Q: What does r2SCAN meta-GGA give for SrMg2ZnIn4 (space group R-3m)?
A: The imaginary part of the interband dielectric function at 0.5 eV is 119, the imaginary part of the interband dielectric function at 0.75 eV is 118, the imaginary part of the interband dielectric function at 1 eV is 75, the imaginary part of the interband dielectric function at 1.25 eV is 43, the imaginary part of the interband dielectric function at 1.5 eV is 36 and the imaginary part of the interband dielectric function at 2 eV is 24.

Task: estimate the r2SCAN meta-GGA result for Ba2PdZn4Ge3 (space group P-4m2).
Answer: mean imaginary part of the interband dielectric function from 800 to 2500 nm 21

Task: estimate the r2SCAN meta-GGA result for YZr3 (space group P63/mmc).
Answer: formation energy 0.1 eV atom⁻¹

Q: What does r2SCAN meta-GGA give for Ga$_4$NiSc$_5$ (space group P4/mmm)?
A: The real relative permittivity (n² − k²) at 633 nm is 0.30 and the optical dielectric constant (imaginary part, 633 nm) is 22.

Task: estimate the r2SCAN meta-GGA result for Ru$_4$ScY$_3$ (space group P4/mmm).
Answer: ω$_p$ 6.25 eV, rms band velocity at the Fermi level 6.58 ×10⁵ m/s, interconnect figure of merit ρλ 8.90 ×10⁻¹⁶ Ω m², ω$_p$,min 5.54 eV, highest plasma frequency ω$_p$ in any direction 6.58 eV and resistivity–mean free path product along the best axis 8.06 ×10⁻¹⁶ Ω m²

Task: estimate the r2SCAN meta-GGA result for Sr2Al2Si (space group C2/m).
Answer: bulk modulus K 44 GPa

Task: estimate the r2SCAN+rVV10 result for Tl3Se2F (space group C2/c).
Answer: closest Tl–F contact distance 2.45 angstrom and closest Tl–Se contact distance 2.71 angstrom

Task: estimate the r2SCAN+rVV10 result for TeO3 (space group C2/m).
Answer: second-order elastic constant C$_{11}$ 231 GPa, second-order elastic constant C$_{12}$ 123 GPa, second-order elastic constant C$_{13}$ 9.4 GPa, second-order elastic constant C$_{22}$ 234 GPa, second-order elastic constant C$_{23}$ 7.6 GPa and second-order elastic constant C$_{33}$ 39.2 GPa

Q: What does r2SCAN meta-GGA give for AlIn$_5$Sr$_6$ (space group Cmmm)?
A: The imaginary part of the interband dielectric function at 0.5 eV is 14, the imaginary part of the interband dielectric function at 0.75 eV is 13, the imaginary part of the interband dielectric function at 1 eV is 12, the imaginary part of the interband dielectric function at 1.25 eV is 18, the imaginary part of the interband dielectric function at 1.5 eV is 17 and the imaginary part of the interband dielectric function at 2 eV is 9.1.

Task: estimate the r2SCAN meta-GGA result for SnZn$_2$La$_2$ (space group P4/mbm).
Answer: ω$_p$ 3.19 eV, rms band velocity at the Fermi level 4.52 ×10⁵ m/s, interconnect figure of merit ρλ 23.6 ×10⁻¹⁶ Ω m², ω$_p$,min 3.07 eV, highest plasma frequency ω$_p$ in any direction 3.26 eV and resistivity–mean free path product along the best axis 22.5 ×10⁻¹⁶ Ω m²

Q: What does r2SCAN+rVV10 give for ordered CdSe$_{0.5}$S$_{0.5}$ (space group P$\bar{4}$m2)?
A: The average Bader charge of Cd is 0.87 e, the average Bader charge of Se is -0.82 e and the average Bader charge of S is -0.93 e.

Q: What does r2SCAN+rVV10 give for TmHIBr (space group R3m)?
A: The formation energy is -1.5 eV atom⁻¹.

Q: What does r2SCAN+U+rVV10 give for MnI$_2$ (manganese(II) iodide) (space group P$\bar{3}$m1)?
A: The ∂E$_g$/∂p is -102 meV/GPa, the computed volume deformation potential of the band gap a$_V$ is 1.79 eV, the computed derivative of the smallest direct gap with respect to ln V is 1.33 eV, the logarithmic derivative of the magnetic moment with respect to volume is 0.02 and the hydrostatic bulk modulus is 17.5 GPa.

Task: estimate the r2SCAN meta-GGA result for NbZrGe (space group P4/nmm).
Answer: ⟨V$_{Bader}$⟩(Zr) 16.3 Å^3, ⟨V$_{Bader}$⟩(Nb) 16.6 Å^3 and ⟨V$_{Bader}$⟩(Ge) 23.1 Å^3

Q: What does r2SCAN+U give for CoLi$_2$Cs$_2$O$_4$ (space group P$\bar{1}$)?
A: The mean atomic volume is 17 Å³/atom.

Task: estimate the r2SCAN shifted to the HSE06 gap + SOC result for ordered Cd$_{0.5}$Zn$_{0.5}$Te (space group P3m1).
Answer: computed energy difference ΔE (absorption onset minus band gap) 0.17 eV, photon energy hν at the 10 per micron onset of direct absorption 2.98 eV, direct-transition absorption coefficient α(589 nm) 2.9 per μm and limiting efficiency of a 0.5-micrometre-thick solar cell based on the direct absorption spectrum 26.4 %